CdSnO2 (P21/m) / PBEsol / cell volume per atom 16.0 Å3/atom
TiRhPtCu (P-1) / PBEsol / cell volume per atom 13.6 Å3/atom
NaLiV2Se3S (C2/m) / MACE-MPA-0 (machine-learned potential) / cell volume per atom 18.6 Å3/atom
Zr8C2SO (C2/m) / SevenNet-l3i5 (machine-learned potential) / cell volume per atom 17.8 Å3/atom
MgPt4Pd4 (I4/mmm) / r2SCAN / cell volume per atom 15.1 Å3/atom
Ru5GeSi4 (P4/mmm) / r2SCAN / cell volume per atom 12.6 Å3/atom
La3IrAu (Cmcm) / SevenNet-0 (machine-learned potential) / cell volume per atom 30.4 Å3/atom
NbCrW2Os12 (P3m1) / r2SCAN / cell volume per atom 14.4 Å3/atom
LaCo2Zn5 (Immm) / r2SCAN / cell volume per atom 16.1 Å3/atom
Ti3Nb2Ru5 (P4/mmm) / PBEsol / cell volume per atom 14.6 Å3/atom
Mg3ZrCu4 (R-3m) / EAM (force field) / cell volume per atom 17.1 Å3/atom
InAl2NAs2 (P3m1) / PBEsol / cell volume per atom 20.0 Å3/atom